{"compound": "Pb6STe5", "space_group": "P-3m1", "system": "Cu dopant on a Pb site (Cu_Pb) (site 2 of 3), substitution level 1/24", "method": "DFT-PBEsol", "remark": "doubtful", "substitution energy [eV]": 1.61}
{"compound": "PdTa2C", "space_group": "R-3m", "system": "neutral N interstitial (N_i), 28-atom supercell, elemental reference states", "method": "MS1", "remark": "doubtful: it includes the strain energy of another functional's geometry", "defect formation energy [eV]": 0.19}
{"compound": "MnGeTe3", "space_group": "R-3", "system": "sheet, 2 layers", "method": "PBEsol+DMFT", "largest lasting moment of a d shell in the paramagnet [μB]": 4.007, "largest instantaneous moment of a d shell [μB]": 4.100}
{"compound": "ZnPtSr2", "space_group": "Amm2", "method": "PET-MAD-S 1.6 (machine-learned potential)", "lowest optical phonon at the zone centre (negative if imaginary) [cm⁻¹]": 81.57}
{"compound": "SnWS4", "space_group": "P1", "method": "rVV10", "bulk modulus [GPa]": 34}
{"compound": "NbK2Br2I4", "space_group": "C2/m", "method": "DFT-PBEsol", "volume [Å³ per atom]": 35.5}
{"compound": "ZnAg3Sr2", "space_group": "Fmmm", "system": "Hf dopant on a Sr site (Hf_Sr) (next to 8 Ag and 4 Zn), substitution level 1/12", "method": "DFT (r2SCAN)", "substitution energy [eV]": 2.01}
{"compound": "TlGdTe2(11-20)", "space_group": "R-3m", "system": "t_film = 8.8 Å", "method": "DFT (r2SCAN)", "ionization potential [eV]": 4.81}
{"compound": "Sc6SiTe5", "space_group": "C2/m", "method": "optPBE-vdW", "density of states within about 0.4 eV of the Fermi level [states/eV per atom]": 0.558}
{"compound": "CuNiScMg", "space_group": "F-43m", "method": "TASK", "density of states within about 0.2 eV of the Fermi level [states/eV per atom]": 0.583, "mean Fermi velocity [10⁵ m/s]": 6.068}
{"compound": "Ir5Ca2B4", "space_group": "Fmmm", "system": "neutral Ir vacancy defect (Vac_Ir) (site 1 of 3), supercell size: 44 atoms", "method": "DFT (r2SCAN)", "mean outward shift of the defect site's first shell of neighbours [Å]": 0.140, "largest shift of a host atom [Å]": 0.264}
{"compound": "TaNiGe", "space_group": "Pnma", "method": "SevenNet-0 (machine-learned potential)", "energy of formation [eV per atom]": -0.47}
{"compound": "FeCo3Pd3", "space_group": "Imm2", "system": "(100) surface, 5.3 Å film", "method": "DFT (r2SCAN)", "remark": "doubtful: it includes the strain energy of another functional's geometry", "surface energy [J/m²]": 1.94}
{"compound": "GaZnPu", "space_group": "Imma", "method": "PET-OMat-S (machine-learned potential)", "transverse speed of sound in a polycrystal [km/s]": 1.595, "elastic Debye temperature [K]": 198.5}
{"compound": "La2Pd6P", "space_group": "R-3m", "system": "(0001) surface, 22.6 Å film", "method": "OFR2", "density of states within about 0.2 eV of the Fermi level [states/eV per atom]": 0.512}
{"compound": "IrCs3F6", "space_group": "C2/m", "method": "SevenNet-l3i5 (machine-learned potential)", "energy of formation [eV per atom]": -2.31}
{"compound": "CuAgO2", "space_group": "P63/mmc", "method": "hybrid DFT (HSE06)", "density of states within about 0.4 eV of the Fermi level [states/eV per atom]": 0.015, "largest spin moment on one atom [μB]": 1.066}
{"compound": "Co2AgSn4", "space_group": "R-3m", "system": "(10-11) surface, 7.1 Å film", "method": "DFT (LDA)", "remark": "doubtful: it includes the strain energy of another functional's geometry", "surface energy [J/m²]": 1.15}
{"compound": "Cr2MoNbC2", "space_group": "P4mm", "method": "PET-OMat-S (machine-learned potential)", "bulk modulus [GPa]": 257}
{"compound": "ZnHgMg2Se4(100)", "space_group": "I-42m", "system": "t_film = 14.8 Å", "method": "DFT-PBEsol", "calculated smallest direct gap [eV]": 1.382}
{"compound": "ordered AlP0.4Sb0.6", "space_group": "Imm2", "method": "DFT (r2SCAN)", "density [g/cm³]": 3.658, "mean distance to the nearest neighbour [Å]": 2.471, "lattice constant a [Å]": 4.164, "lattice constant b [Å]": 20.81, "lattice constant c [Å]": 5.892, "mean distance from Al to its 4 nearest neighbours [Å]": 2.556}
{"compound": "Sc2S2BrI", "space_group": "Pmm2", "method": "rVV10", "calculated smallest direct gap [eV]": 1.667}
{"compound": "FeAs4(001)", "space_group": "C2/m", "system": "t_film = 9.3 Å", "method": "DFT-PBEsol", "mean distance to the nearest neighbour [Å]": 2.309, "distance between the film's outermost nuclei [Å]": 7.712, "shortest distance between two atoms [Å]": 2.269}
{"compound": "CuHf3", "space_group": "P4/mmm", "system": "Ni dopant on a Cu site (Ni_Cu), substitution level 1/8", "method": "SevenNet-0 (machine-learned potential)", "substitution energy [eV]": -0.59}
{"compound": "Ga4Zn4YLa", "space_group": "Cmmm", "method": "DFT (r2SCAN)", "density [g/cm³]": 6.815, "mean distance to the nearest neighbour [Å]": 2.622, "lattice constant a [Å]": 5.921, "lattice constant b [Å]": 10.66, "lattice constant c [Å]": 5.930, "mean distance from Y to its 16 nearest neighbours [Å]": 3.291}
{"compound": "Ti4InSnC2", "space_group": "P-6m2", "method": "hybrid DFT (HSE06)", "density of states within about 0.4 eV of the Fermi level [states/eV per atom]": 0.313}
{"compound": "CdI2-type titanium(IV) telluride", "system": "Ge dopant on a Ti site (Ge_Ti), substitution level 1/9", "method": "DFT (LDA)", "density of states within about 0.4 eV of the Fermi level [states/eV per atom]": 0.499}
{"compound": "SrNbO3", "space_group": "I4/mcm", "system": "neutral Nb vacancy, 30-atom cell, from the pure elements", "method": "MACE-MPA-0 (machine-learned potential)", "defect formation energy [eV]": 2.20}
{"compound": "Ag2SrTe2", "space_group": "P-3m1", "method": "hybrid DFT (HSE06)", "volume [Å³ per atom]": 29.6}
{"compound": "BaHOCl", "space_group": "Pnma", "system": "(010) surface, 7.1 Å film", "method": "hybrid DFT (HSE06)", "electron affinity [eV]": 0.92}
{"compound": "InSc2YN4(110)", "space_group": "Imma", "system": "t_film = 4.6 Å", "method": "DFT (r2SCAN)", "electron affinity [eV]": 2.26}
{"compound": "AgCu9", "space_group": "Cmmm", "method": "r²SCAN+SOC", "density of states within about 0.2 eV of the Fermi level [states/eV per atom]": 0.289}